Simulation summary

Formula; Symmetry; System; Theory; Remark; Result
Ru2YGeP; I4mm; Vac_Ru⁰, 25-atom simulation cell; HSE06 hybrid DFT; -; electronic density of states near the Fermi level (within about 0.4 eV) 0.321 states/eV per atom
TiSe; Cmme; -; HLE17; -; electronic density of states near the Fermi level (within about 0.4 eV) 0.723 states/eV per atom
PdRhLaSi2; I-4m2; Si_i⁰, 25-atom simulation cell; r2SCAN meta-GGA; -; electronic density of states near the Fermi level (within about 0.4 eV) 0.507 states/eV per atom
Ti12InSn3; Pmmm; neutral Sn vacancy (site 1 of 2), 32-atom cell; r2SCAN+SOC; -; electronic density of states near the Fermi level (within about 0.4 eV) 1.474 states/eV per atom
Sc4PAsSb2; P2/m; -; DFT (PBEsol); -; electronic density of states near the Fermi level (within about 0.4 eV) 0.263 states/eV per atom
D022 TaAl3; I4/mmm; Nb substituting for Al (site 1 of 2), 1 in 27; DFT (PBEsol); -; electronic density of states near the Fermi level (within about 0.4 eV) 0.283 states/eV per atom
SnAlLa14; P4/mmm; Vac_La⁰ (site 2 of 5), 32-atom simulation cell; BLYP; -; electronic density of states near the Fermi level (within about 0.4 eV) 1.473 states/eV per atom
Sn5Ge3Si4; Pm; -; HSE06 hybrid DFT; -; electronic density of states near the Fermi level (within about 0.4 eV) 0.042 states/eV per atom
Si5C; Cm; Al_Si (site 3 of 10), sublattice concentration 1/30; N12; -; electronic density of states near the Fermi level (within about 0.4 eV) 0.083 states/eV per atom
AlLa; Cmcm; -; HSE06 hybrid DFT; -; "electronic density of states near the Fermi level (within about 0.4 eV) 0.488 states/eV per atom; Hill shear modulus 36.99 GPa; aggregate Young's modulus Y (VRH) 90.69 GPa; Voigt-Reuss-Hill Poisson ratio ν_VRH 0.226; speed of sound (longitudinal, polycrystalline) 4.496 km/s; speed of sound (shear waves, polycrystal) 2.675 km/s"
TaHf3S7Se; P3m1; -; r2SCAN meta-GGA; doubtful; electronic density of states near the Fermi level (within about 0.4 eV) 0.211 states/eV per atom
ordered Zr4Zn0.5Cd1.5O; P1; -; DFT (PBEsol); -; "electronic density of states near the Fermi level (within about 0.4 eV) 0.805 states/eV per atom; E_mix (ref. Zr4Zn2O and Zr4Cd2O, both C2/m) 12.83 meV atom⁻¹"
Rh9Sc2La; C2/m; -; HSE06 hybrid DFT; -; electronic density of states near the Fermi level (within about 0.4 eV) 0.652 states/eV per atom
Al4Pt3Rh; R3; Ir_Pt, sublattice concentration 1/12; HISS; -; electronic density of states near the Fermi level (within about 0.4 eV) 0.353 states/eV per atom
InPdPtZr; F-43m; -; MS0; -; electronic density of states near the Fermi level (within about 0.4 eV) 0.530 states/eV per atom
Ni4PdFe3; Pmma; Co_Fe (site 3 of 3), sublattice concentration 1/12; EV93; -; "electronic density of states near the Fermi level (within about 0.4 eV) 0.806 states/eV per atom; near-E_F spin polarization -61.04 %; net magnetic moment of the simulation cell (spin only) 44.54 μ_B; maximum local spin moment 2.937 μ_B"
ordered Hf1.5Zr0.5N; P-3m1; -; r2SCAN+rVV10; -; electronic density of states near the Fermi level (within about 0.4 eV) 0.601 states/eV per atom
Mo4NbSSe9; -; Mo_Se⁰ (site 2 of 5) in a sheet, 30-atom simulation cell; r2SCAN meta-GGA; -; electronic density of states near the Fermi level (within about 0.4 eV) 0.101 states/eV per atom
Sn5AuSb4; I4/mmm; Sn_i⁰, 30-atom simulation cell; BEEF-vdW; -; electronic density of states near the Fermi level (within about 0.4 eV) 0.489 states/eV per atom
IrCr3Hf2; P6_3/mmc; Ti_Hf, 8.33% Ti doping; TM; -; electronic density of states near the Fermi level (within about 0.4 eV) 0.941 states/eV per atom
Mo3Ta; P4/nmm; Ti_Ta, sublattice concentration 1/8; r2SCAN+SOC; -; electronic density of states near the Fermi level (within about 0.4 eV) 0.440 states/eV per atom
NaCl-type InP; -; Hf_In, 25% Hf doping; r2SCAN-L; -; electronic density of states near the Fermi level (within about 0.4 eV) 0.233 states/eV per atom
BaNb5O8; P4/m; neutral Nb interstitial, 28-atom cell; r2SCAN+D3(BJ)-ATM; -; electronic density of states near the Fermi level (within about 0.4 eV) 0.237 states/eV per atom
InAuNi4; F-43m; Hg_Au, sublattice concentration 1/4; DFT (PBEsol); "not the ground state; doubtful"; electronic density of states near the Fermi level (within about 0.4 eV) 1.063 states/eV per atom